[r²SCAN] Pd3Cu2Ag2 [C2/m]: formation energy per atom = -0.1 eV atom⁻¹
[r²SCAN] Ca5Ag2Al [I4/mcm]: formation energy per atom = -0.3 eV atom⁻¹
[r²SCAN] Mn4Fe2Sb3 [P-4m2]: formation energy per atom = -0.1 eV atom⁻¹
[r²SCAN] Sr2Mg15Ag2 [R-3m]: formation energy per atom = 0.0 eV atom⁻¹
[r²SCAN] La2Mg4CoPt [Amm2]: formation energy per atom = -0.4 eV atom⁻¹
[r²SCAN] BaAg2GaGe [P4/nmm]: formation energy per atom = -0.3 eV atom⁻¹
[r²SCAN+rVV10] HfTaSe4 [C2/m]: formation energy per atom = -1.2 eV atom⁻¹
[r²SCAN+rVV10] Pb2SBr2 [Cmcm]: formation energy per atom = -0.9 eV atom⁻¹
[r²SCAN+rVV10] SrMgBi2 [P4/nmm]: formation energy per atom = -0.7 eV atom⁻¹
[r²SCAN] D-type holmium(III) sulfide: formation energy per atom = -2.4 eV atom⁻¹
[r²SCAN] Zr4PdAu [Cmmm]: formation energy per atom = -0.5 eV atom⁻¹
[r²SCAN] Zr4FeSe [Pnma]: formation energy per atom = -0.5 eV atom⁻¹
[r²SCAN] Ti4Bi3 [I-43d]: formation energy per atom = -0.2 eV atom⁻¹
[r²SCAN] Mo6GeSi [Pm-3]: formation energy per atom = -0.2 eV atom⁻¹
[r²SCAN] EuAg2InS4 [I-42m]: formation energy per atom = -0.9 eV atom⁻¹
[r²SCAN] K2Ag2SiS4 [Fddd]: formation energy per atom = -0.9 eV atom⁻¹
[r²SCAN] Cu4Ga3 [R-3]: formation energy per atom = 0.0 eV atom⁻¹
[r²SCAN] Mg6In2Ga [P-62m]: formation energy per atom = -0.1 eV atom⁻¹
[r²SCAN+rVV10] HgReO4Cl [C2/m]: formation energy per atom = -1.3 eV atom⁻¹
[r²SCAN] MgPd5Ag2 [I4/mmm]: formation energy per atom = -0.3 eV atom⁻¹
[r²SCAN] CsK2ZnF6 [P2_1/c]: formation energy per atom = -2.6 eV atom⁻¹
[r²SCAN+rVV10] La5S4Br [R-3m]: formation energy per atom = -2.3 eV atom⁻¹
[r²SCAN] TiTaMnCo [P4mm]: formation energy per atom = -0.2 eV atom⁻¹
[r²SCAN+rVV10] K2AgGeBr5 [Cmc2_1]: formation energy per atom = -1.2 eV atom⁻¹
[r²SCAN] Pd3Hg [I4/mmm]: formation energy per atom = -0.2 eV atom⁻¹
[r²SCAN] GdRhIn [P-62m]: formation energy per atom = -0.8 eV atom⁻¹
[r²SCAN] Sc3Mg2Ru [P4/mmm]: formation energy per atom = -0.3 eV atom⁻¹
[r²SCAN] GdOsB2 [Pnma]: formation energy per atom = -0.6 eV atom⁻¹
[r²SCAN] TaNb12Bi3 [Pmmm]: formation energy per atom = -0.1 eV atom⁻¹
[r²SCAN] VRhSi [Pnma]: formation energy per atom = -0.8 eV atom⁻¹
[r²SCAN] La2PtO2 [I4/mmm]: formation energy per atom = -2.8 eV atom⁻¹
[r²SCAN] Ac2NpO6 [Pnnm]: formation energy per atom = -3.5 eV atom⁻¹